DFT results

Calculations on orthorhombic Co5Mn2Ni (space group Cmmm, No. 65) with DFT (PBEsol) yield a unit-cell parameter a of 6.854 Å, a b lattice parameter of 6.919 Å and a cell length c of 3.453 Å.
With r²SCAN+rVV10, we obtain for tetragonal Ag4Au5Ge(110) surface (space group P4/mmm, No. 123) (8.2 Å film) an E_vac − EF of 4.69 eV.
Calculations on a neutral vacancy on the platinum sublattice (site 3 of 4) in tetragonal BiHf2Pt9 (space group P4/mmm, No. 123) (24-atom cell) with DFT (PBEsol) yield a mean density of states in a window of roughly ±0.4 eV centred on EF of 0.427 states/eV per atom.
Calculations on pseudobrookite O5Sc2Ti(001) surface (5.0 Å film) with hybrid DFT (HSE06) yield an ionisation energy of 5.89 eV.